Computed values

Formula  Case  Functional  Remark  Result
SiCl2I on the Si-terminated (10-12) surface of TaSi2  -  rev-vdW-DF2  -  minimum adsorbate–surface Si–Ta distance 2.57 Å; minimum adsorbate–surface I–Si distance 3.09 Å; minimum adsorbate–surface I–Ta distance 3.10 Å; internal Cl-Si bond length of the adsorbate 2.10 Å; internal Si-I bond length of the adsorbate 2.72 Å
SiH3/c-TaN(100), clean surface, distorted  coverage 0.65 per nm², intact  rev-vdW-DF2  the thin slab distorts; the surface is metastable, as it has a lower form; at best metastable, as a reacted form is lower in r2SCAN+rVV10  shortest Si-Ta bond length between adsorbate and surface 2.62 Å
trisilylamine adsorbed on bare Ta(110)  coverage 0.81 per nm², reacted: split into Si3NH3 (on Ta) and 6 × H (on Ta), 6 Si-H bonds opened  vdW-DF2  -  shortest Si-Ta bond length between adsorbate and surface 2.58 Å